Calculated properties

Formula & Space group & Case & Method & Remark & Lowest stable charge [e] \\
\hline
β-Si3N4 & P63/m & interstitial Al & HSE06 & a lower state may be missing; a charge may not be stable; a further charge may be stable; the carriers may be the host's own; this method missed its lab check & -5 \\
Cu2O & Pn-3m & interstitial Ru & r2SCAN with HSE06 band edges & a lower state may be missing; a further charge may be stable & -1 \\